Calculated properties

Task: estimate the r²SCAN result for tetragonal InCu$_2$Sc$_2$ (P4/mbm, No. 127).
Answer: E$_f$ -0.43 eV atom⁻¹